tetragonal AgPSr [I4_1md] by HSE06 hybrid DFT → calculated band gap 0.59 eV